Q: What does r2SCAN+rVV10 give for a freestanding (111)-oriented Hf₀.₅Zr₀.₅O₂ thin film 5 cation layers thick, cut from the ferroelectric orthorhombic Pca2_1 phase ([001] polar axis, Hf and Zr on alternating atomic planes, HF adsorbed on both surfaces at 4 per 45 Å² each) (remark: not checked against measurements; some molecules are loosely bound and turn easily; sensitive to the arrangement of H; the k-mesh can miss a band edge)?
A: The ionization energy I at the face with positive polarization charge is 5.86 eV and the E_ea (positively polarised face) is 2.23 eV.

Task: estimate the r2SCAN+rVV10 result for a free-standing (101) film of 6 cation layers cut from tetragonal (P42/nmc) ZrO2 (indexed on a 3.6 × 3.6 × 5.2 Å cell, bare, doped with 1 N for O and 1 F for O per 45 Å² cell, dopants in the second cation layer) (remark: not checked against measurements; the k-mesh can miss a band edge).
Answer: dopant-side surface ionization potential 6.58 eV, ionization potential on the side away from the dopants 7.14 eV, depth of the conduction band minimum below the vacuum level of the face near the dopants 2.60 eV, far-side electron affinity 3.17 eV and theoretical bandgap (counting any surface states) 3.98 eV

Task: estimate the r2SCAN+rVV10 result for a free-standing HfO₂ slab (parent phase: antipolar orthorhombic Pbca, orientation: (010), cation layers: 6) ((a, b, c) = (10.0, 5.2, 5.0) Å for indexing, 2:1 F-for-O exchange on both faces, 2 O replaced per face per 50 Å² cell) (remark: the same calculation in HSE06 missed its lab check; the k-mesh can miss a band edge).
Answer: IE from the bulk valence band edge (two-face mean) 8.37 eV